Relaxed structures from a DFT study of these cases:
- bulk polar (Pca21) Hf0.5Zr0.5O2; ordered alloy, stress-free
- bulk rock-salt TiN; stress-free
- a shorted capacitor of polar (Pca21) Hf0.5Zr0.5O2 (001) between N-ended TiN(111) electrodes; 8 cation planes thick, ordered alloy, rock-salt TiN strained to fit the film, abrupt single-domain model

They can include metastable forms, forms that only their symmetry keeps from distorting, and reference structures, such as a clean host or a free molecule. Many lattices were held, and may come from another functional. Learned potentials proposed many of the starting structures, and made any amorphous part.

A periodic stack of film and electrode (24 Hf, 60 N, 93 O, 50 Ti and 24 Zr atoms), relaxed in r2SCAN+rVV10 with its third lattice vector free:
251
Lattice="5.2453 0 0 0.0046 15.1053 0 -0.8592 3.0769 34.614" pbc="T T T"
Hf 5.106 4.901 0.055
Zr 2.549 7.754 0.063
O 0.67 6.727 0.438
O 0.67 1.674 0.511
O 3.302 1.085 0.566
O 3.359 6.01 0.64
O 0.705 11.722 0.59
O 3.227 11.168 0.943
O 1.354 9.077 1.122
O 3.968 13.721 1.144
O 1.325 14.157 1.174
O 3.982 3.636 1.268
O 1.37 4.057 1.255
O 3.974 8.757 1.275
Hf 0.142 7.715 2.403
Hf 0.12 12.669 2.437
Zr 2.725 15.106 2.44
Hf 0.139 2.63 2.481
Zr 2.809 5.029 2.547
Zr 2.696 10.007 2.583
O 4.529 0.94 3.118
O 1.89 1.693 3.142
O 4.59 5.975 3.125
O 1.922 6.765 3.055
O 4.49 11.031 3.245
O 1.819 11.732 3.202
O 1.206 4.03 3.749
O 1.139 9.036 3.726
O 3.79 13.704 3.679
O 1.154 14.085 3.692
O 3.863 3.598 3.757
O 3.822 8.622 3.764
Zr 2.412 2.654 5.035
Hf 5.051 4.969 5.026
Zr 2.403 7.663 5.028
Hf 5.012 10.006 5.034
Zr 2.402 12.707 4.994
Hf 5.034 15.036 4.975
O 3.27 0.916 5.646
O 3.24 5.905 5.586
O 0.635 1.649 5.681
O 0.624 6.695 5.661
O 3.242 10.965 5.666
O 0.63 11.721 5.705
O 3.984 13.678 6.237
O 1.336 14.092 6.231
O 3.97 3.6 6.278
O 1.33 4.017 6.287
O 3.962 8.617 6.286
O 1.32 9.048 6.26
Hf 0.123 2.663 7.539
Zr 2.745 9.997 7.55
Hf 0.124 12.706 7.513
Zr 2.743 15.062 7.514
Zr 2.757 5.001 7.567
Hf 0.135 7.673 7.552
O 4.565 5.915 8.126
O 1.938 6.756 8.108
O 4.51 0.953 8.228
O 1.881 1.675 8.202
O 4.519 10.994 8.192
O 1.902 11.76 8.161
O 3.843 3.59 8.802
O 1.179 4.021 8.822
O 3.834 8.622 8.81
O 1.202 9.064 8.791
O 3.822 13.693 8.77
O 1.176 14.1 8.758
Hf -0.22 9.973 10.047
Zr 2.415 12.691 10.016
Hf -0.208 15.055 10.032
Zr 2.408 2.669 10.062
Hf -0.236 4.993 10.09
Zr 2.394 7.649 10.112
O 3.165 5.819 10.501
O 0.538 6.79 10.526
O 3.262 10.976 10.687
O 0.616 11.745 10.657
O 3.278 16.036 10.742
O 0.68 1.607 10.836
O 3.927 3.55 11.335
O 3.967 8.629 11.331
O 1.279 9.107 11.314
O 3.972 13.695 11.303
O 1.34 14.081 11.268
O 1.322 4.004 11.361
Hf 0.124 12.678 12.478
Zr 2.719 15.065 12.538
Hf 0.108 2.7 12.581
Zr 2.769 5.042 12.602
Hf 0.157 7.637 12.578
Zr 2.759 9.992 12.561
O 2.092 6.946 12.697
O 4.708 5.722 12.765
O 1.913 11.77 13.146
O 4.557 11.002 13.197
O 4.424 16.108 13.287
O 1.721 1.487 13.566
O 3.865 8.622 13.841
O 1.27 9.149 13.834
O 1.148 13.996 13.766
O 3.877 3.506 13.884
O 1.194 3.976 13.9
O 3.816 13.765 13.856
O 3.011 5.73 14.796
O 0.432 6.971 14.754
Hf -0.02 15.191 14.947
Hf -0.28 5.089 14.986
Zr 2.362 7.655 14.984
Hf -0.227 9.972 15.023
Zr 2.459 12.702 14.987
Zr 2.357 2.748 15.186
O 3.177 10.836 15.403
O 0.564 11.688 15.859
O 0.858 1.575 16.084
O 1.577 14.292 16.157
O 3.615 16.308 16.22
O 4.391 13.882 16.321
O 3.786 3.706 16.392
O 1.149 9.168 16.419
O 1.185 4.029 16.518
O 3.891 8.777 16.511
O 4.546 5.96 16.87
O 1.905 6.896 16.914
O 2.561 12.411 17.187
Zr 2.556 10.329 17.315
Hf -0.259 2.5 17.441
Zr 2.736 5.2 17.478
Hf 0.107 7.658 17.493
Hf 0.549 12.932 17.525
Zr 3.046 14.736 17.584
N 1.347 14.553 18.991
N 3.92 16.184 19.01
N 3.836 4.053 19.14
N 3.758 10.103 19.147
N 1.159 11.502 19.079
N 4.045 13.21 19.065
N 1.163 2.549 19.152
N 1.284 5.56 19.205
N 3.889 7.08 19.187
N 1.164 8.573 19.198
Ti -0.468 5.554 20.103
Ti 2.141 7.128 20.125
Ti 4.678 11.603 20.08
Ti 2.104 16.199 20.104
Ti 2.089 4.018 20.224
Ti -0.393 14.659 20.172
Ti 4.707 2.548 20.316
Ti 4.683 8.637 20.266
Ti 2.021 10.131 20.259
Ti 2.17 13.128 20.279
N 2.988 11.616 21.432
N 0.392 13.126 21.422
N 3.016 14.65 21.415
N 0.388 16.143 21.442
N 2.964 2.538 21.453
N 0.356 4.071 21.468
N 2.994 5.568 21.47
N 0.356 7.068 21.472
N 2.949 8.579 21.473
N 0.319 10.114 21.461
Ti 3.845 10.144 22.65
Ti 1.219 11.619 22.646
Ti 3.895 13.102 22.623
Ti 1.254 2.518 22.664
Ti 3.875 4.068 22.698
Ti 1.217 5.575 22.673
Ti 3.842 7.047 22.693
Ti 1.242 8.556 22.706
Ti 1.258 14.669 22.658
Ti 3.837 16.119 22.656
N 2.118 13.123 23.842
N -0.505 2.526 23.88
N 2.111 4.052 23.888
N -0.511 5.569 23.88
N 2.1 7.075 23.876
N -0.53 8.595 23.87
N 2.089 10.104 23.865
N -0.528 11.611 23.859
N -0.494 14.632 23.856
N 2.14 16.135 23.879
Ti 0.344 13.09 25.043
Ti 2.99 2.523 25.073
Ti 0.331 4.073 25.069
Ti 2.992 5.601 25.051
Ti 0.369 7.06 25.071
Ti 2.976 8.602 25.066
Ti 0.337 10.119 25.059
Ti 2.966 11.604 25.064
Ti 2.997 14.614 25.056
Ti 0.413 16.144 25.069
N 1.251 2.532 26.298
N 3.873 4.073 26.262
N 1.231 5.581 26.284
N 3.858 7.082 26.306
N 1.224 8.593 26.281
N 3.848 10.093 26.287
N 1.215 11.601 26.274
N 3.854 13.112 26.268
N 1.25 14.613 26.255
N 3.883 16.139 26.298
Ti 2.113 4.014 27.532
Ti 2.082 10.103 27.522
Ti -0.558 11.595 27.493
Ti 2.084 13.096 27.482
Ti -0.544 5.57 27.629
Ti 2.135 7.061 27.614
Ti -0.545 8.572 27.581
Ti -0.519 14.599 27.552
Ti -0.427 2.469 27.669
Ti 2.208 16.148 27.686
N 3.07 2.612 28.5
N 2.946 5.505 28.545
N 0.454 16.038 28.509
N 0.332 4.107 28.569
N 0.436 7.093 28.57
N 2.957 8.658 28.565
N 0.33 10.092 28.645
N 2.952 11.607 28.616
N 0.33 13.117 28.629
N 2.977 14.563 28.557
Ti 1.204 11.618 30.135
Ti 3.881 3.881 30.193
Ti 1.285 5.515 30.177
Ti 1.239 8.497 30.193
Ti 3.84 10.033 30.196
Ti 3.828 13.177 30.157
Ti 1.187 14.76 30.158
N 2.067 13.186 30.817
N 2.156 7.03 30.862
N 2.082 10.072 30.901
N -0.542 11.617 30.888
N -0.467 5.428 30.952
N -0.519 8.565 31.027
N 2.135 16.185 30.954
N -0.506 17.581 30.985
N 2.162 4.086 31.05
N -0.496 14.613 31.05
Ti 4.006 6.947 31.737
Ti 1.292 17.638 31.74
Ti 3.836 16.067 31.89
O 2.656 17.42 33.236
O 0.152 6.998 33.317
O 3.05 14.876 33.303
O 0.076 16.875 33.283
O 2.917 6.964 33.362
O 2.64 11.988 33.429
Zr 1.564 5.944 34.518
Hf 3.742 13.359 34.471
Zr 1.592 15.873 34.494
Hf 4.137 18.121 34.592

A periodic stack of film and electrode (24 Hf, 60 N, 93 O, 50 Ti and 24 Zr atoms), relaxed in r2SCAN+rVV10 with its third lattice vector free:
251
Lattice="5.2453 0 0 0.0046 15.1053 0 2.0883 -0.16 33.2734" pbc="T T T"
Zr 2.447 2.568 0.062
Zr 2.476 7.746 0.188
Hf 5.106 9.838 0.195
O 3.404 0.88 0.573
O 0.745 1.587 0.625
O 3.401 5.929 0.659
O 0.773 11.656 0.655
O 0.817 6.593 0.833
O 3.456 10.974 0.768
O 4.027 13.586 1.014
O 1.412 14.042 1.003
O 4.036 3.546 1.054
O 1.324 3.955 1.216
O 3.948 8.611 1.527
O 1.31 8.982 1.519
Zr 2.773 15.001 2.449
Hf 5.389 2.634 2.505
Zr 2.765 4.999 2.513
Hf 5.397 12.63 2.454
Hf 0.18 7.645 2.742
Zr 2.81 9.968 2.749
O 1.928 1.645 3.043
O 4.55 0.864 3.053
O 1.925 11.746 3.126
O 4.56 5.879 3.19
O 4.609 10.949 3.244
O 1.971 6.683 3.268
O 3.848 13.622 3.649
O 1.196 14.064 3.642
O 3.84 3.547 3.686
O 1.207 3.978 3.744
O 3.911 8.576 3.959
O 1.263 9.029 3.955
Zr 2.428 2.595 5.032
Zr 2.437 12.676 5.033
Hf 5.057 15.003 4.978
Hf 5.058 4.922 5.067
Zr 2.446 7.622 5.225
Hf 5.072 9.97 5.196
O 3.273 0.833 5.557
O 0.637 1.637 5.585
O 3.246 10.908 5.633
O 3.281 5.847 5.681
O 0.613 6.678 5.691
O 0.663 11.732 5.681
O 3.999 13.621 6.228
O 1.347 14.082 6.228
O 3.987 3.519 6.264
O 1.344 3.98 6.28
O 3.981 8.594 6.419
O 1.331 9.026 6.416
Zr 2.787 15.023 7.546
Hf 5.407 2.608 7.564
Zr 2.784 4.924 7.606
Hf 5.407 12.702 7.557
Hf 5.399 7.638 7.669
Zr 2.776 9.988 7.673
O 4.58 0.852 8.115
O 1.957 1.678 8.084
O 1.976 6.716 8.13
O 1.948 11.767 8.144
O 4.585 5.866 8.179
O 4.598 10.934 8.152
O 3.886 3.525 8.812
O 1.234 3.987 8.817
O 3.879 13.625 8.781
O 1.234 14.086 8.787
O 3.884 8.588 8.889
O 1.241 9.03 8.889
Zr 2.433 2.593 10.114
Hf 5.056 4.914 10.108
Hf 5.06 9.969 10.136
Zr 2.434 12.691 10.088
Hf 5.055 15.012 10.076
Zr 2.439 7.617 10.158
O 3.24 0.802 10.583
O 5.856 1.679 10.601
O 3.24 5.822 10.607
O 5.847 6.711 10.622
O 3.239 10.893 10.612
O 5.875 11.746 10.654
O 3.973 3.524 11.346
O 1.327 4.004 11.346
O 3.973 13.612 11.322
O 1.333 14.081 11.328
O 3.979 8.576 11.376
O 1.318 9.039 11.375
Hf 5.423 2.61 12.604
Zr 2.796 4.942 12.626
Hf 5.415 7.621 12.623
Zr 2.775 9.981 12.608
Hf 5.408 12.692 12.579
Zr 2.795 15.026 12.616
O 4.664 0.77 13.006
O 2.035 1.763 12.977
O 4.66 5.798 13.019
O 2.039 6.797 12.98
O 4.631 10.867 13.061
O 1.976 11.778 13.101
O 1.251 14.065 13.848
O 3.935 3.512 13.864
O 1.273 4.027 13.872
O 3.896 8.557 13.868
O 1.285 9.055 13.881
O 3.912 13.57 13.858
Hf 5.04 -0.056 15.024
Hf 5.037 9.977 14.999
Zr 2.447 2.602 15.055
Hf 5.04 4.964 15.068
Zr 2.435 7.575 15.061
Zr 2.405 12.659 15.086
O 3.102 0.652 15.175
O 5.736 1.864 15.232
O 3.094 5.671 15.192
O 5.704 6.912 15.206
O 3.156 10.764 15.37
O 5.698 11.837 15.442
O 3.931 3.512 16.411
O 1.29 4.091 16.431
O 3.907 8.617 16.445
O 3.935 13.569 16.401
O 1.285 14.172 16.352
O 1.171 9.165 16.45
O 4.737 0.664 17.21
O 2.139 1.869 17.217
O 4.687 5.719 17.222
O 2.077 6.881 17.211
Zr 2.829 0.048 17.322
Hf 5.466 2.473 17.308
Hf 5.425 7.525 17.322
O 2.087 12.015 17.294
Zr 2.696 10.137 17.37
Hf 5.466 12.69 17.428
Zr 2.815 5.054 17.458
O 4.554 10.921 17.852
N 3.459 3.437 19.413
N 3.355 9.301 19.431
N 6.074 13.935 19.392
N 3.353 0.361 19.518
N 5.981 1.912 19.494
N 6.144 4.879 19.471
N 3.428 6.352 19.539
N 5.976 7.899 19.471
N 6.309 10.92 19.512
N 3.504 12.539 19.526
Ti 4.418 10.881 19.849
Ti 1.616 0.358 20.369
Ti 4.246 1.896 20.367
Ti 1.701 3.391 20.369
Ti 4.362 4.896 20.38
Ti 1.688 6.401 20.366
Ti 4.272 7.901 20.436
Ti 1.789 12.439 20.436
Ti 4.335 13.96 20.4
Ti 1.679 9.413 20.467
N 5.186 0.368 21.738
N 2.556 1.894 21.73
N 5.18 3.397 21.739
N 5.172 9.42 21.725
N 5.222 12.459 21.749
N 2.572 4.891 21.763
N 5.197 6.392 21.762
N 2.551 7.899 21.764
N 2.569 10.929 21.775
N 2.562 13.968 21.75
Ti 3.434 0.363 22.943
Ti 6.065 1.893 22.943
Ti 3.451 3.401 22.928
Ti 3.467 9.463 22.927
Ti 6.019 10.941 22.932
Ti 3.46 12.423 22.927
Ti 6.084 13.956 22.928
Ti 6.063 4.905 22.951
Ti 3.432 6.417 22.982
Ti 6.09 7.906 22.97
N 1.689 0.367 24.124
N 4.31 1.879 24.126
N 1.691 3.383 24.131
N 4.321 4.897 24.143
N 1.695 12.447 24.13
N 4.315 13.957 24.119
N 1.695 6.416 24.163
N 4.31 7.928 24.161
N 1.685 9.428 24.156
N 4.317 10.931 24.152
Ti 5.203 0.36 25.326
Ti 2.573 1.873 25.331
Ti 2.562 4.89 25.326
Ti 2.57 10.94 25.339
Ti 5.179 12.456 25.329
Ti 2.566 13.967 25.338
Ti 5.177 3.381 25.351
Ti 5.203 6.411 25.352
Ti 2.569 7.929 25.407
Ti 5.178 9.417 25.403
N 3.43 0.364 26.539
N 6.055 1.859 26.536
N 3.435 3.363 26.535
N 6.055 13.966 26.532
N 6.063 4.879 26.552
N 3.451 6.408 26.582
N 6.071 7.935 26.605
N 3.442 9.428 26.617
N 6.062 10.936 26.582
N 3.434 12.45 26.552
Ti 6.949 3.335 27.724
Ti 4.282 4.827 27.722
Ti 6.916 12.489 27.724
Ti 4.31 13.967 27.725
Ti 6.907 0.353 27.751
Ti 4.302 1.851 27.751
Ti 6.887 6.39 27.764
Ti 4.378 7.943 27.85
Ti 4.281 10.939 27.797
Ti 6.992 9.39 27.884
N 5.182 3.325 28.911
N 2.581 4.811 28.891
N 5.213 6.328 28.924
N 2.567 11.022 28.942
N 5.188 12.517 28.909
N 2.562 13.994 28.939
N 5.175 0.361 28.96
N 2.561 1.873 28.987
N 2.544 7.914 29.045
N 5.174 9.478 29.027
Ti 3.489 6.392 30.127
Ti 6.139 4.866 30.162
Ti 3.358 12.505 30.243
Ti 3.449 0.33 30.287
Ti 6.074 1.889 30.307
Ti 6.083 11.035 30.262
Ti 5.998 13.967 30.323
Ti 3.384 3.328 30.391
Ti 6.247 7.853 30.776
Ti 3.596 9.47 30.757
N 4.383 4.859 31.081
N 6.946 0.347 31.248
N 4.327 1.835 31.246
N 7.119 6.067 31.239
N 4.402 7.644 31.179
N 6.988 9.703 31.21
N 4.398 11.239 31.22
N 6.908 12.584 31.244
N 6.827 3.348 31.292
N 4.28 13.972 31.31
O 3.902 4.269 32.235
O 6.443 7.92 32.599
O 3.794 9.364 32.585
Zr 4.562 12.309 33.196
Hf 7.209 4.922 33.252
Hf 7.194 14.886 33.265
